Calculated properties

RbCuO (No. 63) by DFT (r2SCAN) → high-frequency relative permittivity 3.67
Ba13Sn8Si6As22 (No. 121) by DFT (r2SCAN) → high-frequency relative permittivity 10.86
zircon-type TaBO4 by DFT (r2SCAN) → high-frequency relative permittivity 4.78, lowest zone-centre optical mode frequency 162 cm^-1, max. Gamma-point phonon frequency (incl. LO/TO splitting) 1164 cm^-1
PdGeS (No. 198) by DFT (r2SCAN) → high-frequency relative permittivity 25.07
Cs2ZrSeCl4 (Immm) by DFT (r2SCAN) → high-frequency relative permittivity 2.86, minimum optical vibrational frequency 35 cm^-1, max. Gamma-point phonon frequency (incl. LO/TO splitting) 317 cm^-1, maximum refractive index n over all polarization directions 1.75, maximum principal-axis Born charge Z* for Zr 4.92 e
KBiF6 (No. 132) by DFT (r2SCAN) → high-frequency relative permittivity 2.06, lowest zone-centre optical mode frequency -30 cm^-1, max. Gamma-point phonon frequency (incl. LO/TO splitting) 592 cm^-1
NaAs4O6I (No. 191) by DFT (r2SCAN) → high-frequency relative permittivity 4.10
HgNbVO6 (C2/m) by DFT (r2SCAN) → high-frequency relative permittivity 4.83
La2O2(CN2) (No. 64) by DFT (r2SCAN) → high-frequency relative permittivity 4.33, lowest zone-centre optical mode frequency 104 cm^-1, max. Gamma-point phonon frequency (incl. LO/TO splitting) 2059 cm^-1, mean infrared-active phonon frequency 181 cm^-1
Rb3Nb(O2)4 (I-42m) by DFT (r2SCAN) → high-frequency relative permittivity 2.67, lowest zone-centre optical mode frequency 42 cm^-1, max. Gamma-point phonon frequency (incl. LO/TO splitting) 910 cm^-1, mean infrared-active phonon frequency 62 cm^-1
Cs3GaWO6 (No. 10) by DFT (r2SCAN) → high-frequency relative permittivity 2.78, lowest zone-centre optical mode frequency -51 cm^-1, max. Gamma-point phonon frequency (incl. LO/TO splitting) 947 cm^-1
Sm4O4S3 (No. 38) by DFT (r2SCAN) → high-frequency relative permittivity 5.48, lowest zone-centre optical mode frequency 85 cm^-1, max. Gamma-point phonon frequency (incl. LO/TO splitting) 549 cm^-1, mean infrared-active phonon frequency 148 cm^-1
K5Ti3O6F5 (No. 4) by DFT (r2SCAN) → high-frequency relative permittivity 3.32
Cs3LiAg2Te3 (Amm2) by DFT (r2SCAN) → high-frequency relative permittivity 5.19
Cs2W2O7 (No. 164) by DFT (r2SCAN) → high-frequency relative permittivity 2.31, lowest zone-centre optical mode frequency 22 cm^-1, max. Gamma-point phonon frequency (incl. LO/TO splitting) 1008 cm^-1
KNaLi2(SO4)2 (P-3m1) by DFT (r2SCAN) → high-frequency relative permittivity 2.18
LiCdPS4 (I-4) by DFT (r2SCAN) → high-frequency relative permittivity 4.33, lowest zone-centre optical mode frequency 61 cm^-1, max. Gamma-point phonon frequency (incl. LO/TO splitting) 585 cm^-1, mean infrared-active phonon frequency 91 cm^-1
Na2GaAlSi2O8 (No. 81) by DFT (r2SCAN) → high-frequency relative permittivity 2.42, lowest zone-centre optical mode frequency 78 cm^-1, max. Gamma-point phonon frequency (incl. LO/TO splitting) 1064 cm^-1, mean infrared-active phonon frequency 192 cm^-1
KZnScTe3 (No. 63) by DFT (r2SCAN) → high-frequency relative permittivity 7.16, minimum optical vibrational frequency 37 cm^-1, max. Gamma-point phonon frequency (incl. LO/TO splitting) 245 cm^-1, maximum principal-axis Born charge Z* for Sc 4.96 e, maximum refractive index n over all polarization directions 2.88
Li3AlF6 (C2) by DFT (r2SCAN) → high-frequency relative permittivity 1.88, minimum optical vibrational frequency 71 cm^-1, max. Gamma-point phonon frequency (incl. LO/TO splitting) 730 cm^-1, 1/ε∞ − 1/ε_0 0.417
LuTiNbO6 (No. 146) by DFT (r2SCAN) → high-frequency relative permittivity 4.39, lowest zone-centre optical mode frequency 144 cm^-1, max. Gamma-point phonon frequency (incl. LO/TO splitting) 854 cm^-1
CaB2O4 (Pbcn) by DFT (r2SCAN) → high-frequency relative permittivity 2.73, minimum optical vibrational frequency 75 cm^-1, max. Gamma-point phonon frequency (incl. LO/TO splitting) 1604 cm^-1, 1/ε∞ − 1/ε_0 0.230
Ba2YAsO6 (No. 225) by DFT (PBEsol) → high-frequency relative permittivity 4.52, lowest zone-centre optical mode frequency 117 cm^-1, max. Gamma-point phonon frequency (incl. LO/TO splitting) 731 cm^-1, mean infrared-active phonon frequency 192 cm^-1
DyB3O6 (No. 5) by DFT (r2SCAN) → high-frequency relative permittivity 2.70, lowest zone-centre optical mode frequency 119 cm^-1, max. Gamma-point phonon frequency (incl. LO/TO splitting) 1565 cm^-1